Q: What does r2SCAN+rVV10 give for Np-237 Mossbauer data on lithium yttrium neptunium telluride Li$_{4}$Y$_{3}$NpTe$_{8}$ in R-3m, no. 166?
A: The Np Mössbauer shift δ (w.r.t. NpAl$_{2}$) is 22 mm/s.

Task: estimate the DFT-r2SCAN result for Np-237 Mossbauer data on calcium cerium neptunium nitride Ca$_{4}$Ce$_{3}$NpN$_{8}$ in R-3m, no. 166.
Answer: Np Mössbauer shift δ (w.r.t. NpAl$_{2}$) -12 mm/s

Q: What does r2SCAN+rVV10 give for Np-237 Mossbauer data on cesium neptunium zirconium selenide Cs$_{2}$Np$_{2}$ZrSe$_{6}$ in C2/m, no. 12?
A: The Np Mössbauer shift δ (w.r.t. NpAl$_{2}$) is 20 mm/s.

Q: What does DFT-r2SCAN give for Np-237 Mossbauer data on radium manganese neptunium oxide Ra$_{2}$MnNpO$_{6}$ in Fm-3m, no. 225?
A: The Np Mössbauer shift δ (w.r.t. NpAl$_{2}$) is -55 mm/s and the Np quadrupole interaction eQV_zz is 0.00 mm/s.